Task: estimate the rVV10 result for a sheet of Pt5Se9Te (space group Cm) (1 layer) (remark: doubtful).
Answer: EA 4.62 eV

Task: estimate the rVV10 result for a sheet of PtSn₄S₈Se₂ (space group Cm) (2 ML) (remark: doubtful: the reference from which the result counts may be unsound).
Answer: EA 5.30 eV

Task: estimate the r²SCAN+D3(BJ) result for a sheet of CdI2-type SiS2 (space group P-3m1) (3 layers).
Answer: EA 4.98 eV

Q: What does HSE06+D3(BJ) give for a sheet of PuBr3-type neodymium tribromide (1L)?
A: The EA is 4.83 eV.

Q: What does sX-LDA give for a (110)-oriented barium zinc oxysulfide surface (space group Pca2₁) (10.2-Å-thick slab)?
A: The EA is 2.11 eV.

Q: What does HSE06 give for the (110) surface of SrMg2Bi2 (space group C2/m) (9.0 Å film)?
A: The EA is 3.43 eV.

Task: estimate the PBEsol result for a (11-20)-oriented Zn₂CdS₂Te surface (space group P3m1) (10.2-Å-thick slab).
Answer: EA 4.01 eV

Task: estimate the r²SCAN+rVV10 result for the (001) surface of FeGeO3 clinopyroxene (space group C2/c) (5.0 Å film).
Answer: EA 4.05 eV

Q: What does HSE06 give for a (001)-oriented GaYF₆ surface (space group Fm-3m) (16.2-Å-thick slab)?
A: The EA is 3.01 eV.

Task: estimate the LDA result for a (11-20)-oriented ZnCdMg₂O₄ surface (space group P3m1) (8.3-Å-thick slab).
Answer: EA 4.42 eV

Task: estimate the vdW-DF2 result for a (11-20)-oriented AuLaO surface (space group R-3m) (10.1-Å-thick slab).
Answer: EA 2.88 eV

Task: estimate the HSE06 result for the (010) surface of LaCuO3 (space group Ama2) (19.0 Å film).
Answer: EA 3.70 eV

Q: What does PBEsol give for a (101)-oriented scheelite-type scandium orthovanadate surface (space group I4₁/a) (8.8-Å-thick slab)?
A: The EA is 3.89 eV.

Q: What does r²SCAN give for a (001)-oriented GeSi₃ surface (space group Pmmn) (film thickness: 21.9 Å, termination: H)?
A: The EA is 3.82 eV.

Task: estimate the rSCAN result for a (001)-oriented AgYSe₂ surface (space group P-42₁m) (8.6-Å-thick slab).
Answer: EA 3.54 eV

Q: What does PBEsol give for the (110) surface of Al2PSb (space group I-42d) (10.3 Å film)?
A: The EA is 4.65 eV.

Task: estimate the r²SCAN result for a (010)-oriented aluminium tetraoxycarbide surface (space group Cmc2₁) (8.6-Å-thick slab).
Answer: EA 4.86 eV

Q: What does r²SCAN give for the (100) surface of Ra2MgF6 (space group I4/mmm) (4.1 Å film)?
A: The EA is 1.33 eV.

Task: estimate the HSE12s result for a (010)-oriented CdCaBaPAs surface (space group Cmc2₁) (8.6-Å-thick slab).
Answer: EA 1.50 eV

Task: estimate the AM05 result for a (100)-oriented MgLiCl₂Br surface (space group P2₁/m) (12.5-Å-thick slab).
Answer: EA 2.17 eV

Q: What does HSE06 give for a (100)-oriented GaIn₅As₂Sb₄ surface (space group C2) (6.7-Å-thick slab)?
A: The EA is 4.27 eV.

Task: estimate the HSE06 result for a (001)-oriented magnesium orthogermanate surface (space group Fddd) (8.1-Å-thick slab).
Answer: EA 3.21 eV

Q: What does r²SCAN+D3(BJ) give for a sheet of boron monoselenide (space group R-3m) (2 ML)?
A: The EA is 2.76 eV.

Task: estimate the PBEsol result for a (010)-oriented Sr₅N₂S₂ surface (space group C2/m) (7.3-Å-thick slab).
Answer: EA 2.35 eV